DFT results

formula	case	method	remark	ΔE‡ from the separately adsorbed reactants [eV]
step in which adsorbed MoO2(CH3)Cl and adsorbed H react to give adsorbed MoO2Cl and adsorbed CH4 on Mo(110)	-	RPBE//rev-vdW-DF2	the saddle is only one stage's, and another may be higher; DFT didn't follow the whole path	0.77
step in which adsorbed CH3NC(CH3)NCH2 and adsorbed O react to give adsorbed CH3NC(CH3)NCH and adsorbed OH on Co(0001)	-	rev-vdW-DF2	this method missed its lab check	0.94
surface reaction Ru(C2H5)(ads) + H(ads) → Ru(ads) + C2H6(ads) on Ru(10-11)	-	optB88-vdW//rev-vdW-DF2	the same calculation in rev-vdW-DF2 missed its lab check; the saddle is only one stage's, and another may be higher; DFT didn't follow the whole path	1.01
NH2(a) + O(a) → NH(a) + OH(a) on NbSi2(10-12) (Si-terminated)	-	r²SCAN+rVV10//rev-vdW-DF2	the same calculation in rev-vdW-DF2 missed its lab check; the surface itself rearranges; the barrier may be too low, as DFT didn't follow the whole path	1.34
Zn(C2H5) + H → Zn + C2H6 (all species adsorbed on Rh(111))	-	optB88-vdW//rev-vdW-DF2	the same calculation in rev-vdW-DF2 missed its lab check; a lower path, on which other bonds change too, may exist	1.19
reaction CoH* + H* → Co* + H2* on Si-terminated CoSi2(111)	-	optB88-vdW//rev-vdW-DF2	the same calculation in rev-vdW-DF2 missed its lab check; probably too high; only an estimate, as no saddle converged	0.39
reaction Ir(CH2CHCHCH2)(Cp)* + H* → Ir(CH2CHCHCH2)* + CpH* on Ir(111)	-	r²SCAN+rVV10//rev-vdW-DF2	the same calculation in rev-vdW-DF2 missed its lab check; the path may rise further; only an estimate, as no saddle converged	1.09
W(110) surface reaction step Al(CH3)2(s) + WO2Cl2(s) → Al(CH3)2Cl(s) + WO2Cl(s), with (s) denoting an adsorbed surface species	-	RPBE//rev-vdW-DF2	a pose with a barely broken bond is lower; only an estimate, as no saddle converged	0.17
elementary step Rh(CH2CHCH2)* + H* ⟶ Rh* + CH3CHCH2* on Al/Rh-terminated RhAl(110)	-	RPBE//rev-vdW-DF2	the saddle is only one stage's, and another may be higher; DFT didn't follow the whole path	0.88
MoF6* + H* → MoF5* + HF* on the Si-terminated (10-11) surface of hexagonal MoSi2	-	RPBE//rev-vdW-DF2	the surface itself rearranges; only an estimate, as no saddle converged	0.95
the reaction Me-amd* + HCOOH* → HMe-amd* + HCOO* on Cu(111)	HMe-amd: N,N'-dimethylacetamidine, Me-amd: N,N'-dimethylacetamidinate	RPBE//rev-vdW-DF2	-	0.27
reaction TiCpCl3* + Al* → TiCpCl2* + AlCl* on Al-terminated Al3Ti(110)	-	rev-vdW-DF2	this method missed its lab check; a lower path, on which other bonds change too, may exist; a lower minimum lies just before the saddle	0.42